rutile germanium(IV) oxide [P42/mnm], Al replacing Ge neighboring Ga replacing Ge, charge 0, spin 1, about Cs symmetry, nucleus: O with 2 Ge at 1.85 to 1.89 Å and 1 Al at 1.89 Å, 2.68 Å from the atom with the most spin, mean of 2 alike by HSE06 => ¹⁷O A-tensor eigenvalue of smallest magnitude -0.28 MHz, principal component of A(¹⁷O) with the second-largest magnitude 1.70 MHz, ¹⁷O HFC principal value A_ii (greatest in magnitude) -6.95 MHz, core correction A_1c to the ¹⁷O Fermi-contact hyperfine coupling 2.66 MHz
otherwise H-terminated Si(110), band of the Si-H stretch of SiH bonded to three Si (one mode per cell) beside the reacting site before the step SbH3(g) → SbH2* + H* (at two bonded surface atoms (bare Si and bare Si)), 1.3 nm² per periodic cell by rev-vdW-DF2 => average length of the bonds undergoing the stretching vibration 1.506 Å
aqueous [Ti(C4H5O6)(OH)2(H2O)2]⁺ ion, octahedral, singlet, ligand bound by 1 alcohol O and 1 alcohol OH, protonated at carboxyl O ×2 and coordinated alcohol O; ligand, in any protonation state: L-tartrate by B3LYP-D4/C-PCM with 12 explicit outer waters => average Ti–O_alc distance 1.878 Å, average of the Ti–OH(alcohol) bond lengths 2.256 Å, mean Ti–OH bond distance 1.817 Å, mean Ti–O(water) bond distance 2.122 Å, number of hydrogen bonds donated to outer-sphere water molecules 7, number of solute–outer water hydrogen bonds with the solute as acceptor 4
the reaction RuCp2* → Ru(Cp)* + (Cp)* on Ru(0001) precovered with 3.8 CO per nm², 1.59 nm² cell by harmonic transition-state theory on r²SCAN+rVV10//rev-vdW-DF2 (remark: the same calculation in rev-vdW-DF2 missed its lab check on clean surfaces' barriers; any barrier to entering the layer is left out; the saddle is mainly another motion than the bond's breaking; may be too fast, as any rise to the separated fragments isn't counted) => log10(reaction probability per collision from the gas) at 300 °C, site blocking by the layer ignored -0.2
amorphous-phase Ru35W65, liquid-quenched, without atomic vibrations by r²SCAN + Kubo-Greenwood on PBEsol geometries (remark: this method missed its lab check on glasses; one sample is partly crystalline; a learned potential made the glass) => ρ_res 126 μΩ-cm
InGaZnO4 in the amorphous state, reaction Ga-O + CH3OH → Ga-OCH3 + H-O of one molecule with one Ga-O bond, one representative 1.86 Å bond, the attacked gallium having 5 O neighbours and the leaving O having 2 Ga, 1 In and 1 Zn neighbours at 91°, 100° and 158° from the bond by r²SCAN+rVV10 (remark: a learned potential made the glass; other bonds change too; the attacked bond doesn't fully break; includes a lasting rearrangement of the glass) => ZPE correction to the barrier measured from the separated reactants (free gas and empty glass) 0.01 eV, ΔE_ZPE for the reaction (starting from the free gas and the empty glass) 0.08 eV
the reaction TaH(NH2)Cp2* → TaHCp2(NH)* + H* on N-terminated ε-TaN(10-11) by RPBE//rev-vdW-DF2 (remark: this method puts whole depositions too far uphill; an adsorbate's ring lies on the surface, and has nearly left its metal) => reaction energy at infinite separation of the adsorbed species -1.44 eV
zinc-blende ZnS(110), with one H2S for each top Zn, a third of them split into SH and H, band of the wag of SH2 bonded to Zn (mixed with the rock of SH2 bonded to Zn; the higher in wavenumber of 2 such; one mode per cell) at the reacting site after the step S-H* + SiMe3(NMe2) → S-SiMe3* + HNMe2, 1.2 nm² cell by rev-vdW-DF2 (remark: the product may have lower forms) => harmonic frequency ω 714 1/cm
complex formed between ZrF4 and GeH3 prior to the gas-phase abstraction yielding ZrF3 and GeH3F, spin doublet by ωB97X-D3(BJ) => interatomic distance R(Zr-F) for the bond cleaved during the reaction 1.91 Å, Mayer bond order of the Zr–F bond broken in the reaction 0.90, germanium–fluorine distance for the bond that the reaction forms 3.28 Å, MBO(Ge–F) for the bond formed during the reaction 0.00
the reaction Ti(CH3)2Cp2* → Ti(cyclo[CCHCHCHCH])(CH3)2(Cp)* + H* on Si-terminated C54-TiSi2(111) precovered with 13.2 H per nm², 1.82 nm² cell by harmonic transition-state theory on RPBE//rev-vdW-DF2 (remark: the surface itself rearranges; the layer rearranges into a lower form than its reference; the layer has a lower arrangement that the search missed; counts from the reactant's rearranged layer; the top may be too high, as its layer is in a higher form than the reactant's; the search may have missed a lower arrangement of the layer; may include a further rebuilding of the surface; may be too fast, as any rise to the separated fragments isn't counted; the reactant is unbound in this method, so this means little) => log10 k_fwd (s⁻¹) at 200 °C -8.6, log10 k_fwd (s⁻¹) at 300 °C -5.0, log10 k_fwd (s⁻¹) at 400 °C -2.5
Al3 Ni2 [P-3m1], argon trapped by the aluminum vacancy, lowest of the inequivalent Al sites, Ar with 5 Al and 2 Ni neighbours, host Ni atoms displaced from their lattice sites by r2SCAN (remark: not checked against measurements; includes the vacancy's move to another kind of site) => interstitial Ar–vacancy binding energy without zero-point correction (positive = attractive) 3.49 eV, E_b of interstitial Ar to the vacancy (with ZPE, E_b > 0 for attraction) 3.50 eV
MoO2Br2 adsorbed on (112)-oriented, Si-terminated tetragonal MoSi2 after prior adsorption of 5.6 I atoms/nm², slab cell with a surface area of 1.24 nm² by r²SCAN+rVV10//rev-vdW-DF2 (remark: the same calculation in rev-vdW-DF2 missed its lab check on clean surfaces; the surface itself rearranges; the layer rearranges into a higher form than its reference, and a lower one may exist; the search may have missed a lower arrangement of the layer) => ΔE_ads (negative for stable adsorption) -2.70 eV
Si-N bond scission by aqueous H3PO4 in SiF3-NHSi(OH)3 (a model cluster for Si3N4), 3 additional explicit H₂O, etchant at 1 mol L⁻¹, alternative pathway (associative) rather than the lowest found by ωB97M-V/C-PCM//B3LYP-D4 (remark: this method missed its lab check; rough, as a constrained structure stands in for a saddle; the vibrations don't confirm a saddle; ωB97M-V's Si-N barriers are far below those from measured etch rates) => activation free energy at 25 °C (largest rise from the reactants or any earlier minimum) 41.4 kJ mol⁻¹
SrTiO3 in the amorphous state, reaction Sr-O + NH3 → Sr-NH2 + H-O of one molecule with one Sr-O bond, at one 2.79 Å bond picked as typical, with the attacked Sr bonded to 8 O, and the leaving O to 3 Ti and 2 Sr at angles of 75°, 83°, 88° and 161° to the bond by transition-state theory on r²SCAN+rVV10 (remark: not checked against measurements; a learned potential made the glass; other bonds change too; may be several orders of magnitude too high; the search is unsure in glasses with a metal; the attacked bond doesn't fully break; no tunnelling or back reaction) => log10 rate coefficient (s⁻¹, molecule already at the bond, 25 °C) 6.0, log10(r/s⁻¹) for the per-bond rate r at 25 °C and an equilibrium gas pressure of 1 bar -22.6
HfZrO4 (hafnium zirconate) [Pc], Sr replacing Hf neighboring a vacancy on the O sublattice, polar orthorhombic phase, Hf and Zr in alternate (001) planes, charge -1, spin 1/2, on the O site with 2 Hf and 1 Zr at a mean 2.11 Å, about C1 symmetry, nucleus: Hf with 6 O at 2.03 to 2.22 Å, 3.59 Å from the atom with the most spin by DD-PBE0 on HSE06 geometries (remark: the isotropic part lacks core polarization) => isotropic hyperfine coupling constant of ¹⁷⁷Hf 69.4 MHz, ¹⁷⁷Hf anisotropic hyperfine parameter b (A∥ = a + 2b) 9.21 MHz
Mn5 cluster adsorbed on clean NiAl(110), lowest-energy isomer identified, without surface reaction by RPBE (remark: the same calculation in r2SCAN+rVV10 missed its lab check) => energy released per atom when isolated adatoms aggregate into the cluster (positive if exothermic) 0.22 eV, E_detach (one atom to an isolated adatom) 0.55 eV, average binding energy per atom of the supported cluster, free-atom reference (positive = bound) 2.54 eV, E_3 + E_2 − E_N (adsorbed clusters, N the total number of atoms) 0.80 eV